Simulation summary

We ran LDA on the Fe3CoPdNi (010) surface (Amm2) (3.6 Å slab) and found that its DOS within ~0.2 eV of E_F is 1.179 states/eV per atom, its spin polarization near the Fermi level is -63.63 % and its maximum spin magnetic moment on a single atom is 2.814 μB.
When the CoFe (001) surface (Imma) (11.9 Å slab) is calculated with PBEsol, the DOS within ~0.2 eV of E_F is 0.776 states/eV per atom, the spin polarization near the Fermi level is -56.22 % and the maximum spin magnetic moment on a single atom is 2.813 μB.
We ran PW91 on the Ir2Cu (101) surface (I4/mcm) (3.5 Å slab) and found that its DOS within ~0.2 eV of E_F is 1.035 states/eV per atom.
We ran PBE on a (0001) thin film of Nb2Mn (roughly 11 Å in thickness, a {111} face of the cubic parent, outermost niobium substituted with titanium) and found that its DOS within ~0.2 eV of E_F is 1.185 states/eV per atom, its spin polarization near the Fermi level is -19.09 % and its maximum spin magnetic moment on a single atom is 1.025 μB.
We ran PBEsol+D3(BJ) on the (0001) surface of 4H-Cu (P63/mmc) (14.5 Å film) and found that its DOS within ~0.2 eV of E_F is 0.323 states/eV per atom.
When the CoNiCdGe (110) surface (P4mm) (6.0 Å slab) is calculated with LDA, the DOS within ~0.2 eV of E_F is 0.830 states/eV per atom.
We ran PBEsol on the ordered NiGe0.5Si0.5 (100) surface (Pmn2_1) (6.7 Å slab) and found that its DOS within ~0.2 eV of E_F is 0.424 states/eV per atom.
We ran PBE on Fe3Co2Ni (P4/mmm) and found that its DOS within ~0.2 eV of E_F is 1.028 states/eV per atom, its spin polarization near the Fermi level is -71.53 % and its maximum spin magnetic moment on a single atom is 2.817 μB.
We ran PBEsol on a 2D sheet of TiSSe (P3m1) (1 monolayer) and found that its DOS within ~0.2 eV of E_F is 0.265 states/eV per atom.
When MgPb3 (P-6m2) is calculated with PBE, the DOS within ~0.2 eV of E_F is 0.490 states/eV per atom and the average Fermi velocity is 10.70 10⁵ m/s.
When WMo (Cmmm) is calculated with WC+SOC, the DOS within ~0.2 eV of E_F is 0.533 states/eV per atom and the average Fermi velocity is 7.463 10⁵ m/s.
We ran PBE on TaMoN2 (P-3m1) and found that its DOS within ~0.2 eV of E_F is 0.404 states/eV per atom and its average Fermi velocity is 5.991 10⁵ m/s.
We ran r2SCAN on TiNbO4 (Cmmm) and found that its DOS within ~0.2 eV of E_F is 0.558 states/eV per atom.
We ran LDA on the (110) face of manganese sulfide (MnS) (Fm-3m) (10.1 Å slab) and found that its DOS within ~0.2 eV of E_F is 0.848 states/eV per atom, its spin polarization near the Fermi level is -29.26 % and its maximum spin magnetic moment on a single atom is 3.053 μB.
When the (010) surface of Fe3Co (Cmmm) (4.0 Å film) is calculated with PBEsol, the DOS within ~0.2 eV of E_F is 1.012 states/eV per atom, the spin polarization near the Fermi level is -44.18 % and the maximum spin magnetic moment on a single atom is 2.619 μB.
When the Y2Al2GeSi (010) surface (Amm2) (6.0 Å slab) is calculated with PBEsol (remark: doubtful), the DOS within ~0.2 eV of E_F is 0.539 states/eV per atom.
We ran rSCAN on gold (Au) and found that its DOS within ~0.2 eV of E_F is 0.265 states/eV per atom and its average Fermi velocity is 14.43 10⁵ m/s.
We ran PBEsol on Zr5Te4 (I4/m) and found that its DOS within ~0.2 eV of E_F is 0.603 states/eV per atom.
When the (110) face of cobalt ditelluride (CoTe2) (Pa-3) (8.9 Å slab) is calculated with PBE, the DOS within ~0.2 eV of E_F is 0.702 states/eV per atom.
When the (110) surface of MoGeSi (I4mm) (4.6 Å film) is calculated with PBEsol, the DOS within ~0.2 eV of E_F is 0.738 states/eV per atom.
We ran PBE on the (100) surface of PtPd (C2/m) (4.6 Å film) and found that its DOS within ~0.2 eV of E_F is 2.229 states/eV per atom.
We ran PBE+D3(BJ) on rhombohedral Sb (R-3m) (remark: doubtful) and found that its DOS within ~0.2 eV of E_F is 0.078 states/eV per atom.
When the delafossite PtCoO2 (11-20) surface (7.0 Å slab) is calculated with PBEsol, the DOS within ~0.2 eV of E_F is 0.530 states/eV per atom.
We ran PBE on the HfNbC2 (11-20) surface (R-3m) (6.4 Å slab) and found that its DOS within ~0.2 eV of E_F is 0.430 states/eV per atom.
We ran PBEsol on the (100) surface of WMoSi4 (C2/m) (15.6 Å film) and found that its DOS within ~0.2 eV of E_F is 0.306 states/eV per atom.
When the (0001) surface of dhcp La (P63/mmc) (9.1 Å film) is calculated with AM05, the DOS within ~0.2 eV of E_F is 1.669 states/eV per atom.
When the TiNiSi (100) surface (P4/nmm) (9.0 Å slab) is calculated with LDA, the DOS within ~0.2 eV of E_F is 0.940 states/eV per atom.
We ran PBEsol on the Ta3MoCo2 (110) surface (Fmm2) (8.5 Å slab) and found that its DOS within ~0.2 eV of E_F is 1.056 states/eV per atom.
When a (110) film of TaC (about 8 Å thick, with Ti for the outermost Ta) is calculated with PBEsol (remark: doubtful), the DOS within ~0.2 eV of E_F is 0.368 states/eV per atom.
When Cs2TiPCl (P-6m2) is calculated with r2SCAN, the DOS within ~0.2 eV of E_F is 0.501 states/eV per atom, the spin polarization near the Fermi level is 84.09 % and the maximum spin magnetic moment on a single atom is 1.383 μB.
When the (110) surface of Nb2WMo2 (C2/m) (8.5 Å film) is calculated with PBE, the DOS within ~0.2 eV of E_F is 0.845 states/eV per atom.
We ran r2SCAN on the HfTaNb2N4 (11-20) surface (P3m1) (6.0 Å slab) and found that its DOS within ~0.2 eV of E_F is 0.535 states/eV per atom.